Calculated properties

Formula, Space group, System, Method, Remark, Result
GaN (gallium mononitride), -, "substitutional arsenic on the nitrogen site adjacent to a nitrogen monovacancy (As_N–V_N), total magnetic moment 0 μB for q = +1 and 1 μB for q = 0, metastable configuration at q = +1", r2SCAN, this method missed its lab check, transition level above valence band (+1/0) 1.99 eV; transition level below conduction band (+1/0) 0.38 eV
V_O–N complex near the m-HfO₂(001)/a-SiO₂ interface, -, 0.8 Å from interface 2 in m-HfO₂, r2SCAN, one site in one model; a lower state of another sort isn't counted; not checked against measurements, binding energy (positive if bound) relative to a free N atom (Fermi level at mid-gap of monoclinic HfO2) 4.69 eV
"barium and tantalum co-doped HfO₂, antipolar orthorhombic phase (Pbca), at 6.25% and 12.5% of cation sites, respectively", -, "cell and ions relaxed to zero stress, single Hf₂₆Ta₄Ba₂O₆₄ SQS cell", r2SCAN+rVV10, not checked against measurements, shortest edge of the pseudocubic cell 5.026 Å; middle edge of the pseudocubic cell 5.083 Å; longest edge of the pseudocubic cell 5.254 Å
"thermal ALD of Rh on Rh(100) from [RhCl(CO)2]2, then O2", -, "doses: 10 Pa for 2 s then 100 Pa for 10 s, with 5 s purges", a mean-field microkinetic model on optB88-vdW//rev-vdW-DF2 (worse than guessing on published processes), "this model missed its lab check; the model has no sink for the precursor's carbon, so any that stays limits growth; saturation is unsure, as dense layers rebuild the surface; self-limited growth", net Rh growth per cycle (200 °C) 7.9 atoms/nm²
"lithium- and yttrium-codoped wurtzite ZnO, with 8.33% and 8.33% of cation sites occupied, respectively", -, "cell and ions relaxed to zero stress, single Zn₄₀Li₄Y₄O₄₈ SQS cell", PBEsol, not checked against measurements, electromechanical coupling kt² 11.7 %
"indium zinc oxide (amorphous, 1 In per 3 Zn)", -, "Zn atom (bonded to 4 O at 1.87 to 2.03 Å), pristine structure from quench run 7", HSE06 on r2SCAN geometries, such values missed their lab check; a learned potential made the glass, quadrupole coupling C_Q of ⁶⁷Zn -23.5 MHz
(110) face of bare tantalum, -, "ordered monolayer of the alcohol C10H5F17O (R-OH → RO* + ½ H2, R = 1H,1H,2H,2H-perfluorodecyl), 3.26 molecules/nm², 1 per cell", rev-vdW-DF2, not checked against measurements, "reaction energy per molecule (from the uncoated surface and the gas, negative if favourable) -2.95 eV; reaction energy per area (from the uncoated surface and the gas, negative if favourable) -9.6 eV/nm²; work function of the uncoated surface 5.00 eV"
clean (110) surface of tungsten, -, "surface W atom (bonded to 10 W, and to 2 C and W of the adsorbate; 0.1 Å above the adsorbate-free surface's top heavy atom) beside intact adsorbed W(CO)6, adsorbate coverage of 0.88 per nm²", PBEsol ΔSCF on r2SCAN+rVV10 geometries, "its lab check passed, but had no case like this; partly dissociated, with a bond stretched by over 18%; at best metastable, as a reacted form is lower", "core-level W 4f7/2 binding energy (from the Fermi level, calibrated to one measured line) 31.44 eV; core-level W 4f7/2 binding-energy shift (relative to the substrate's own line) 0.05 eV"
InP (indium monophosphide), -, "substitutional carbon on the phosphorus site adjacent to a phosphorus antisite on the indium site (C_P–P_In), in the q = +1 charge state", r2SCAN, "such values missed their lab check, which had only other elements; one k-point can split like atoms by about 0.3 eV", initial-state P 2p binding-energy shift from the perfect crystal (one atom 0.9 Å from the defect's centre) 3.20 eV; initial-state P 2p binding-energy shift from the perfect crystal (mean over 3 atoms 2.8 Å from the defect's centre) 0.97 eV; initial-state In 3d binding-energy shift from the perfect crystal (mean over 3 atoms 2.9 Å from the defect's centre) 0.48 eV; initial-state In 3d binding-energy shift from the perfect crystal (mean over 6 atoms 4.3 Å from the defect's centre) 0.34 eV; initial-state P 2p binding-energy shift from the perfect crystal (mean over 2 atoms 4.3 Å from the defect's centre) 0.15 eV; initial-state In 3d binding-energy shift from the perfect crystal (mean over 3 atoms 5.1 Å from the defect's centre) 0.48 eV
the reaction HfH(NH2)F* → HfHF* + NH2* on Hf/N-terminated HfN(100), -, -, harmonic transition-state theory on rev-vdW-DF2, this method missed its lab check on barriers, "log10 of the forward rate constant in s⁻¹ (200 °C) 0.2; log10 of the forward rate constant in s⁻¹ (300 °C) 2.5; log10 of the forward rate constant in s⁻¹ (400 °C) 4.0; log10 of the backward rate constant in s⁻¹ (300 °C, per site at unit coverages) 9.6"
4H-carborundum, "P6₃mc, #186", "substitutional scandium on the silicon site adjacent to oxygen in an interstitial position (Sc_Si–Oᵢ), ground-state structure at each charge state q", DD-r2SCAN, not checked against measurements, transition level above valence band (0/-1) 1.34 eV; pressure coefficient of the transition level's height above the valence band (0/-1) 3 meV/GPa; pressure coefficient of the transition level's depth below the conduction band (0/-1) 0 meV/GPa
NbC (niobium(IV) carbide), "Fm-3m, #225", nitrogen interstitial migration, r2SCAN + harmonic transition-state theory, "not checked against measurements; the barrier differs much at the rougher settings that chose the path; most of the impurity would be trapped at vacancies, so a measured diffusivity would be lower", log10 of the diffusivity in m²/s (100 °C) -21.3; log10 of the diffusivity in m²/s (400 °C) -15.2; log10 of the diffusivity in m²/s (800 °C) -12.4; activation energy of diffusion (Arrhenius slope at 400 °C) 1.01 eV; log10 of the diffusion prefactor D0 in m²/s (400 °C) -7.6
single Zn adatom on the Cu(110) surface, -, -, transition-state theory on RPBE with r2SCAN+rVV10's prefactor, the same calculation in r2SCAN+rVV10 missed its lab check on barriers, rate per path of hopping in the second easiest direction (25 °C) 46000 s⁻¹; rate per path of hopping in the second easiest direction (100 °C) 1.9e+06 s⁻¹; rate per path of hopping in the second easiest direction (250 °C) 1.4e+08 s⁻¹; rate per path of hopping in the second easiest direction (400 °C) 1.4e+09 s⁻¹
aqueous-phase Si–N bond scission by F⁻/NH₄⁺ in the SiN_x model cluster Si(NH₂)(OH)₂-NHSiH₃, -, "3 extra explicit H2O, [preassociated etchant] = 1 M, associative alternative to the lowest-energy path found", ωB97M-V/SMD//B3LYP-D4, this method missed its lab check; ωB97M-V's Si-N barriers are far below those from measured etch rates, Gibbs energy barrier at 25 °C (largest rise from the reactants or any minimum reached first) 75.1 kJ/mol
"TiO₂(001) (anatase, hydroxylated, terminal OH at 4.7 nm⁻²)", -, "surface Ti atom (bonded to 6 O, and to O of the adsorbate; 3.9 Å below the adsorbate-free surface's top heavy atom) beside adsorbed atomic O, adsorbate coverage of 0.78 per nm²", PBEsol ΔSCF on r2SCAN+rVV10 geometries, "the real surface's full reconstruction is left out; its calibration, in a metal, may not carry over; a bond of the surface opens; less sure for a transition metal in a compound", "core-level Ti 2p3/2 binding energy (from the vacuum level of the adsorbate-free surface, calibrated to one measured line) 462.95 eV"
the reaction SiI* + H* → HI* + Si* on Mo/Si-terminated tetragonal MoSi2(110), -, -, r2SCAN+rVV10//rev-vdW-DF2, not checked against measurements, reaction energy (each species adsorbed separately) 0.80 eV
amorphous SiO₂ with 4.1 OH/nm², -, "band of the rock of CH3 bonded to C (mixed with the C-C stretch of CH3 bonded to C; 2 modes per cell) at the reacting site before the step O-H* + O-Ru(EtCp)* → (O)2Ru* + EtCpH (earlier: Ru(EtCp)(dmpd) binds at O-H and loses dmpd as Hdmpd; dmpd = 2,4-dimethylpentadienyl), cell area 1.5 nm²", r2SCAN+rVV10, "such values missed their lab check in r2SCAN+rVV10; one small patch, and a learned potential made the glass", harmonic wavenumber of the band's lowest mode 1076 cm-1; harmonic wavenumber of the band's highest mode 1090 cm-1
Ir (iridium), "Fm-3m, #225", "random distribution of In on the Ir sublattice, mean over directions with stationary atoms, 2.9 defects for every 100 sites of the host lattice", r2SCAN + Kubo-Greenwood on PBEsol geometries, -, residual resistivity 11.7 μΩ cm; residual resistivity per defect concentration 4.1 μΩ cm per % of sites
single Ti adatom on the Mo(211) surface, -, -, PBEsol, the same calculation in r2SCAN+rVV10 missed its lab check on metal adatoms, adsorption energy from the free atom (negative if bound) -6.117 eV
"gallium zinc oxide (amorphous, 1 Ga per 5 Zn)", -, "Zn atom (bonded to 3 O and 1 H; to 5 O without the defect; 1.68 Å from the defect) at an O vacancy holding two H (charge 0; as two H on metals; the missing O was bonded to 1 Ga and 3 Zn; nearest metals Ga at 1.6 Å, Zn at 2.1 Å, Zn at 2.2 Å, Zn at 3.0 Å and Zn at 3.5 Å)", r2SCAN, such values missed their lab check; a learned potential made the glass; includes a lasting rearrangement of the glass, quadrupole coupling C_Q of ⁶⁷Zn -23.0 MHz; field-gradient asymmetry η 0.34
cleavage of the Si-N bond in Si(NH₂)₃-NH₂ (a Si3N4 model cluster) by aqueous F⁻, -, "no further explicit waters, etchant at 1 mol/L, associative path", r2SCAN-D4/SMD//B3LYP-D4, "this method missed its lab check; with so few waters the separated reactants lie too high, so the etchant seems too reactive", "Gibbs energy of the reactant complex relative to the separated reactants (25 °C) 2.8 kJ/mol; Gibbs energy of the first transition state relative to the separated reactants (Si-F forms, 25 °C) 27.6 kJ/mol; Gibbs energy of the intermediate relative to the separated reactants (adduct, 25 °C) 2.5 kJ/mol; Gibbs energy of the second transition state relative to the separated reactants (Si-N breaks, 25 °C) 97.5 kJ/mol; Gibbs energy of the product complex relative to the separated reactants (25 °C) 38.5 kJ/mol"
rutile-type TiO₂ with 3 P and 1 Li substituted on the Ti sublattice per 16-formula-unit cell, -, "most stable of the configurations tested, unstressed P1 structure, axes as in ideal rutile with a ≤ b", r2SCAN+rVV10, "this method missed its lab check; the rutile cell can't hold a distortion that may lower it; the cell is polar, so this may be a frozen ferroelectric's response; undoped rutile TiO2 comes out much too soft", soft-mode frequency along a 82 cm-1; soft-mode frequency along b 82 cm-1; soft-mode frequency along c 118 cm-1; soft-mode share of the ionic permittivity along a 0.12; soft-mode share of the ionic permittivity along b 0.17; soft-mode share of the ionic permittivity along c 0.08
ordered In₀.₅Ga₀.₅As, -, "Ga primary knock-on atom (PKA), ZB with CuAu ordering, 4 As nearest neighbours, 144-atom cell, 0 K, PKA direction [-0.61 -1 0.69], 12° off the nearest-neighbour bond, straight-line miss distance 0.5 Å at the As atom 2.4 Å ahead, single run at 15.7 eV", r2SCAN molecular dynamics, -, kinetic energy of the struck atom (at 58.98 fs) 0.58 eV; kinetic energy of the struck atom (at 87.72 fs) 0.43 eV; kinetic energy of the struck atom (at 132.87 fs) 0.20 eV; kinetic energy of the struck atom (at 192.89 fs) 0.08 eV; kinetic energy of the struck atom (at 290.39 fs) 0.60 eV; kinetic energy of the struck atom (at 440.39 fs) 0.09 eV
an adatom of Al on the S face on free-standing monolayer MoSSe (Janus 2H), -, -, rev-vdW-DF2, depends on the cell's size; a carrier spreads over the cell; not checked against measurements, formation energy when neutral (from fcc Al) 1.53 eV